formula & symmetry & system & method & remark & result \\
\hline
diamond (C) & - & S–H defect pair (S$_{\mathrm{C}}$–H$_{\mathrm{i}}$), charge -1, atom: S with 1 H at 1.28 Å and 4 C at 1.71 to 1.86 Å, part of the defect & PBEsol ΔSCF on r2SCAN geometries & such values missed their lab check, which had only other elements; one k-point can split like atoms by about 0.3 eV & core-level S 2p binding-energy shift (relative to S on C's site at charge +2) -6.93 eV \\
α-quartz SiO$_2$ & P3$_2$21 & Al–S defect pair (AlSi–SO), charge +3, atom: S with 2 O at 1.60 to 1.78 Å, part of the defect & PBEsol ΔSCF on r2SCAN geometries & such values missed their lab check, which had only other elements; less sure, as charge may have moved towards the hole & core-level S 2p binding-energy shift (relative to S on O's site at charge 0) 6.31 eV \\
monoclinic HfO2 & P21/c & S on O's site next to Sc on Hf's site, charge +1, on the O site with 3 Hf at 2.04 to 2.14 Å, atom: S with 1 O at 1.70 Å, 1 Sc at 2.46 Å and 5 Hf at 2.50 to 3.34 Å, part of the defect & r2SCAN ΔSCF & such values missed their lab check, which had only other elements & core-level S 2p binding-energy shift (relative to S on O's site at charge 0) 2.75 eV; initial-state part of the S 2p shift (relative to S on O's site at charge 0) 2.67 eV; final-state (screening) part of the S 2p shift (relative to S on O's site at charge 0) 0.08 eV \\
4H-SiC & P63mc & N on C's site next to S on C's site, 4H polytype, charge +1, on the C site with 4 Si at 1.88 to 1.90 Å and the C site with 4 Si at 1.89 Å, atom: S with 4 Si at 2.16 to 2.48 Å, part of the defect & r2SCAN ΔSCF & such values missed their lab check, which had only other elements & core-level S 2p binding-energy shift (relative to S on C's site at charge +2) -1.00 eV; initial-state part of the S 2p shift (relative to S on C's site at charge +2) -0.99 eV; final-state (screening) part of the S 2p shift (relative to S on C's site at charge +2) -0.01 eV \\